Computed values

Na3SbSeS3 in No. 161 by r2SCAN+rVV10, for one domain at 0 K -> magnitude of the longitudinal piezoelectric coefficient d_33 along c 22.3 pC/N
K2LiTaSe2S2 in No. 42 by r2SCAN+rVV10, for one domain at 0 K -> magnitude of the longitudinal piezoelectric coefficient d_33 along c 0.6 pC/N
NaSnN in No. 186 by r2SCAN+rVV10, for one domain at 0 K -> magnitude of the longitudinal piezoelectric coefficient d_33 along c 3.0 pC/N
CaGeN2 in No. 29 by r2SCAN, for one domain at 0 K -> magnitude of the longitudinal piezoelectric coefficient d_33 along c 1.5 pC/N
GaAlO3 in No. 33 by r2SCAN, for one domain at 0 K -> magnitude of the longitudinal piezoelectric coefficient d_33 along c 3.6 pC/N
BaC6Te in R3c by r2SCAN, for one domain at 0 K -> magnitude of the longitudinal piezoelectric coefficient d_33 along c 26.6 pC/N